Simulation summary

| crystal | symmetry | case | theory | computed bandgap [eV] |
|---|---|---|---|---|
| ordered Hf0.75Zr0.25 | Pmm2, orthorhombic | at the lattice parameters of Sc3Zr | HSE06 | 0.00 |